DFT results

crystal, space group, theory, V/N [Å3/atom]
HfZr, P4/mmm, r2SCAN, 22.8